Within DFT (PBEsol), Pd diffusion along the Σ7 (21-30)[0001] symmetric tilt grain boundary in hcp Ru (remark: the same calculation in r2SCAN missed its lab check; may depend on the cell's width) is found to have a migration barrier of the Pd interstitial or interstitialcy (along [4-510]) of 3.79 eV.